Simulation summary

| Formula | Symmetry | System | Theory | Remark | Result |
|---|---|---|---|---|---|
| ZrS2 | #12 | - | r²SCAN+D3(BJ) | doubtful | lattice constant c 12.00 Å |
| AgCuZnSiSe4 | #82 | - | r²SCAN | - | volume 22.6 Å³/atom |
| CrGeS2 | #166 | - | PBEsol | not the ground state | lowest optical phonon at the zone centre (negative if imaginary) 32.05 cm⁻¹ |
| AuSnAs | #156 | - | PBEsol | - | volume 21.4 Å³/atom |
| HfMoN2 | #149 | - | PBEsol | - | bulk modulus 313 GPa |
| LiMgCuSn | #216 | - | r²SCAN | - | volume 16.5 Å³/atom |
| Pb3Sn3Se2Te4 | #12 | (010) in-plane biaxial strain of +3%, no out-of-plane cell relaxation | PBEsol | - | energy relative to the unstrained cell 17.36 meV/atom; mean in-plane stress, positive in tension 2.716 GPa |
| Ta2CrIr | P4/mmm | -3.6% biaxial strain in the (001) plane | LAK | - | theoretical band gap 0.00 eV |
| Pt4S7Te | #160 | keeping the Mo4S7Te lattice | PET-MAD-S 1.6 (machine-learned potential) | - | lowest optical phonon at the zone centre (negative if imaginary) 89.22 cm⁻¹ |
| Rb3LaCl6 | #12 | - | HSE06 | - | theoretical smallest direct gap 6.457 eV |
| W4S2TeSe5 | Cm | - | r²SCAN+rVV10 | - | density 8.859 g/cm³; mean distance to the nearest neighbour 2.507 Å; lattice constant a 27.01 Å; lattice constant b 3.294 Å; lattice constant c 5.698 Å; β of the conventional cell 102.2 ° |
| Sc4NS3 | #65 | - | HSE06 | without LO-TO splitting | top optical phonon 413 cm-1 |